[r2SCAN meta-GGA] Sc2NbZn (P4/mmm), -3.6% biaxial strain in the (100) plane (remark: without LO-TO splitting): top optical phonon = 247 cm⁻¹
[PBE0] BeHg3SeTe3 (R3m): calculated band gap = 0.7 eV
[GGA-PBEsol] Ge2 Zr1 (Fddd), in the unit cell of TaGe2: density of states within about 0.2 eV of the Fermi level = 0.296 states/eV per atom
[optB86b-vdW+SOC] Ag2 Ni1 Pd5 (P2/m): net moment = 0.2 μB per atom
[HSE06 hybrid DFT] Al8 N5 P3 (P3m1): calculated band gap = 0.0 eV
[r2SCAN-L] N1 Ti6 (P-31m): density of states within about 0.2 eV of the Fermi level = 0.785 states/eV per atom
[MS-B86bl] Ga1 Ru1 Sr1 (P4/nmm): volume = 24 Å³ per atom
[WC] As2 In2 K1 O1 Rb1 (Cm), strained +1.5% in shear between [010] and [100]: energy relative to the unstrained cell = 0.353 meV/atom, shear stress = 0.275 GPa